| Crystal | Space group | System | Method | Remark | Upper cutoff frequency for 50% of the cumulative phonon thermal conductivity [THz] | MFP at the 50% point of the phonon thermal conductivity accumulation function [nm] |
|---|---|---|---|---|---|---|
| 3C-SiC | F-43m | V on C's site, charge +1, 2 unpaired electrons, V relaxed off the site, like an interstitial beside a vacancy, no free-carrier scattering, 1e20 defects/cm³, 300 K, relaxation-time approximation | PBEsol (partly with r2SCAN force constants) + T-matrix and Boltzmann transport | the same calculation in r2SCAN missed its lab check on dopants that give free carriers; the defect's scattering is probably a little low; leaves out scattering by the defect's spin or reorientation; may not be converged in the phonon mesh; sensitive to a small gap between the defect's levels | 1.8 | 2400 |
| zinc-blende AlP | F-43m | La on Al's site, neutral, 1e20 defects/cm³, 300 K, relaxation-time approximation | r2SCAN + T-matrix and Boltzmann transport | this method missed its lab check | 4.3 | 61 |
| indium monoarsenide | - | B_i defect, charge +1, no free-carrier scattering, 1e20 defects/cm³, 300 K, relaxation-time approximation | HSE06 (partly with r2SCAN force constants) + T-matrix and Boltzmann transport | the same calculation in r2SCAN missed its lab check on dopants that give free carriers; the defect's scattering is probably a little low; from a small supercell, whose images affect the defect strongly | 0.79 | 380 |
| alpha-aluminum(III) oxide | - | Pt_Al defect, charge -3, Pt relaxed off the site, no free-carrier scattering, 1e20 defects/cm³, 300 K, relaxation-time approximation | r2SCAN + T-matrix and Boltzmann transport | this method missed its lab check on dopants that give free carriers; the defect's scattering is probably a little low; may not be converged in the phonon mesh | 5.3 | 21 |
| zinc-blende GeSi | - | C_i defect, ordered model, charge +1, 1 unpaired electron, no free-carrier scattering, 1e20 defects/cm³, 300 K, relaxation-time approximation | r2SCAN + T-matrix and Boltzmann transport | this method missed its lab check on dopants that give free carriers; leaves out scattering by the defect's spin or reorientation; the real, disordered material conducts heat much less well | 1.4 | 610 |